F on O's site in amorphous In-Ga-Zn oxide (In:Ga:Zn = 2:1:2) was studied in r2SCAN (remark: a learned potential made the glass; not checked against measurements), where its standard deviation over sites of the reaction energy for filling the O vacancy from ½F2 (charge +2 when empty, +1 when filled, Fermi level at the CBM) equals 0.46 eV. Within harmonic transition-state theory on rev-vdW-DF2, the reaction MoO2(acac)2* + O* → MoO2(acac)* + CH3C(O)2CHC(CH3)O* on Mo(110) (acac: acetylacetonate) (remark: this method missed its lab check on barriers; the saddle has no imaginary mode on a rigid slab) is found to have a log10 k_fwd (s⁻¹ per site, unit coverages) at 200 °C of -4.7, a log10 k_fwd (s⁻¹ per site, unit coverages) at 300 °C of -1.8, a log10 k_fwd (s⁻¹ per site, unit coverages) at 400 °C of 0.3 and a 300 °C reverse rate constant per site at unit coverages, log10(k/s⁻¹) of -1.9. The reaction OH(surface) + HBr(g) → Br(surface) + H2O(g) on hydroxylated bixbyite In2O3(111) (3.4 bridging OH nm⁻²) after exchange of 1.1 OH nm⁻² for Br (1.78 nm² surface cell) was studied in HSE06//r2SCAN+rVV10 (remark: not checked against measurements), where its average reaction energy from zero to this coverage equals -1.24 eV and its average reaction energy from 0.6 per nm² to this coverage equals -1.23 eV. Within r2SCAN, an O vacancy with 2 neighboring O replaced by 2 N, near the a-HfO2/a-In3GaZn2O8 interface (in the amorphous In3GaZn2O8, 0.5 Å away from interface 1) (remark: one site in one model; a metastable level in HSE06; the glass itself may hold the carrier; the same calculation in HSE06 missed its lab check) is found to have an E(+1/0) − E_V, with E_V of amorphous In3GaZn2O8 of 0.57 eV. Within HSE06, tetragonal (P42/nmc) ZrO2:Zn with Zn at a cation-site fraction of 9.38% and compensating V_O at an O-site fraction of 4.69% (0 GPa, Zr29Zn3O61 quasirandom supercell, single configuration) (remark: the same calculation in r2SCAN+rVV10 missed its lab check; the tetragonal cell is distorted, and is tetragonal only on average) is found to have a mean static dielectric constant at fixed strain of 27.6, a lowest eigenvalue of the clamped static dielectric tensor of 24.5, an intermediate principal low-frequency dielectric constant at constant strain, ionic plus electronic of 27.7 and a largest principal static dielectric constant at fixed strain of 30.6. Interstitial Cu in C [Fd-3m] (in the lowest form on its migration path) was studied in HSE06 (remark: a rival form or path lies close; the same calculation in r2SCAN missed its lab check), where its V_rel (q = 0) equals 16.4 Å^3. Within PBEsol on rescaled r2SCAN geometries, the neutral vanadium vacancy in V2AlC [P63/mmc, hexagonal] (Δμ_V = 0 relative to the pure element) (remark: not checked against measurements) is found to have an E_f of 3.97 eV. Within RPBE//rev-vdW-DF2, the reaction IrCl(CO)3* → IrCl(CO)2* + CO* on Ir(111) (remark: this method puts whole depositions too far uphill) is found to have a reaction energy with each species adsorbed separately of -0.77 eV. Ti(N(CH3)2)2Cl adsorbed on Al-terminated Al3Ti(110) was studied in rev-vdW-DF2, where its d_min(Ti_ads-Ti_surf) equals 2.78 angstrom, its d(Ti_ads–Al_surf), shortest equals 2.85 angstrom, its d(N_ads–Al_surf), shortest equals 2.01 angstrom, its length of the Ti–N bond in the adsorbed state equals 2.11 angstrom, its length of the C–N bond in the adsorbed state equals 1.48 angstrom and its length of the Ti–Cl bond in the adsorbed state equals 2.26 angstrom. The reaction SiCl2(g) + H* → SiHCl2* (insertion in a surface bond) at a surface Ge atom next to Si on Si(001)-(2×1):H (2.36 nm² surface cell) was studied in ωB97M-V//r2SCAN+rVV10 (remark: not checked against measurements), where its forward reaction barrier from the adsorbed state equals 0.82 eV, its relative energy of the transition state (zero = separated reactants) equals 0.31 eV, its energy barrier of the reverse step equals 2.30 eV and its overall reaction barrier, maximum energy rise from any state to a subsequent state equals 0.82 eV. The reaction Si-H* + SiH3Cl → Si-SiH3* + HCl on Si(100)-(2×1), with one H on each dimer atom (1.18 nm² cell) was studied in optB88-vdW//r2SCAN+rVV10 (remark: not checked against measurements), where its reaction energy from the separated reactants to the adsorbed products equals 0.41 eV, its ΔE_r for non-interacting reactants going to non-interacting products equals 0.56 eV and its E_des of the gaseous product equals 0.15 eV. Within HSE06-D3(BJ)//r2SCAN+rVV10, the etch step (*O)2Si(OH)2 + SF4(g) → (*O)2SiF(OH) + SF3(OH)(g) (SF4 replacing OH) on OH-terminated α-quartz SiO2(0001) (9.7 geminal silanols/nm²) (1.44 nm² surface cell) (remark: r2SCAN+rVV10 missed its lab check on barriers) is found to have an intrinsic barrier from the adsorbed state of 0.96 eV, an apparent activation barrier relative to the separated reactants of 0.71 eV, a reverse reaction barrier with the products still adsorbed of 0.91 eV and an effective activation energy E_a,eff (largest uphill climb from any state to a later one, desorption included) of 0.99 eV.